Computed values

formula; system; functional; remark; result
Si diffusion along the Σ7 (21-30)[0001] symmetric tilt grain boundary in hcp Ru; -; PBEsol; the same calculation in r2SCAN missed its lab check; "energy of the substitutional Si above the most stable state of Si there 0.00 eV; energy of the pair of substitutional Si and a vacancy on Ru sites above the most stable state of Si there 0.82 eV; energy of the Si interstitial or interstitialcy above the most stable state of Si there 1.02 eV"
Si diffusion along the Σ5 (001) twist grain boundary in bcc Mo; -; r2SCAN; this method missed its lab check; "energy of the substitutional Si above the most stable state of Si there 0.00 eV; energy of the pair of substitutional Si and a vacancy on Mo sites above the most stable state of Si there 1.28 eV; energy of the Si interstitial or interstitialcy above the most stable state of Si there 1.03 eV"
interfacial diffusion of Si along the Ti-terminated Rh(111)–TiN(111) coincidence boundary; surface cell ratio 16:13, misorientation 13.9°, ε1 = -0.4% and ε2 = -0.4% in TiN; PBEsol; "the same calculation in r2SCAN missed its lab check; an idealized interface"; "energy of the substitutional Si above the most stable state of Si there 0.00 eV; energy of the pair of substitutional Si and a vacancy on Rh sites above the most stable state of Si there 1.35 eV"
Si diffusion along the coincidence interface of Mo(110) with Si-terminated 3C-SiC(111); surface cell ratio 6:5, misorientation 19.5°, ε1 = 2.3% and ε2 = 0.2% in SiC; RPBE; "the same calculation in r2SCAN missed its lab check; an idealized interface"; energy of the substitutional Si above the most stable state of Si there 0.00 eV
silicon diffusion along the CSL heterointerface of Rh(111) and N-terminated TaN(0001) in the WC structure; surface cell ratio 16:13, misorientation 13.9°, ε1 = 1.5% and ε2 = 1.5% in TaN; r2SCAN; "this method missed its lab check; an idealized interface"; "energy of the substitutional Si above the most stable state of Si there 0.00 eV; energy of the pair of substitutional Si and a vacancy on Rh sites above the most stable state of Si there 0.19 eV"